Computed values

amorphous InGaZnO<sub>4</sub> (a-InGaZnO<sub>4</sub>), Zn atom (bonded to 4 O; 3.76 Å from the defect) at an O vacancy holding two H (charge 0; as two H on metals; the missing O was bonded to 1 In, 1 Ga and 1 Zn; nearest metals Ga at 1.8 Å, Zn at 2.2 Å, In at 2.3 Å, Zn at 2.8 Å and Ga at 3.6 Å) by r2SCAN meta-GGA (remark: such values missed their lab check; a learned potential made the glass; includes a lasting rearrangement of the glass) => ⁶⁷Zn C_Q -15.4 MHz, asymmetry parameter η of the electric field gradient tensor 0.35